When a (11-20) slab of trigonal AlB2P2As in P3m1 (7.0 Å film) is calculated with DFT (PBE), the mean nearest-neighbor separation is 2.021 angstrom, the geometric slab thickness excluding atomic radii is 6.271 angstrom and the minimum nearest-neighbour distance is 1.914 angstrom.

We ran DFT (PBEsol) on the (100) surface of CdAl2 in Immm (13.0 Å film) and found that its mean nearest-neighbor separation is 2.759 angstrom, its geometric slab thickness excluding atomic radii is 11.46 angstrom and its minimum nearest-neighbour distance is 2.694 angstrom.

We ran DFT (PBEsol) on a (010) slab of orthorhombic ZrTiSi4 in Amm2 (5.4 Å film) and found that its mean nearest-neighbor separation is 2.507 angstrom, its geometric slab thickness excluding atomic radii is 3.872 angstrom and its minimum nearest-neighbour distance is 2.381 angstrom.

We ran DFT (PBEsol) on a (100) slab of orthorhombic Si5C2Ge3 in Imm2 (5.2 Å film) and found that its mean nearest-neighbor separation is 2.105 angstrom, its geometric slab thickness excluding atomic radii is 4.980 angstrom and its minimum nearest-neighbour distance is 1.811 angstrom.